Simulation summary

1. Na2CaCd2Te4 [C2/m]: MACE-MPA-0 (machine-learned potential) (remark: without LO-TO splitting) highest optical phonon frequency at Γ 183 1/cm
2. CdHgSeTe [P3m1]: SCAN+rVV10 atomic volume 31.4 Å³ per atom